DFT results

With RPBE, we obtain for phosphorus diffusion along the coincidence-site-lattice interface between rhodium (111) and nitrogen-terminated TiN(111) (domain-matched at 16:13 surface unit cells, 13.9° twist, TiN carrying strains of -0.4% and -0.4%) (remark: the same calculation in r2SCAN missed its lab check; an idealized interface) a migration energy of the P–vacancy pair on Rh sites along [-101] of 1.19 eV and a migration energy of the P–vacancy pair on Rh sites along [1-21] of 1.19 eV.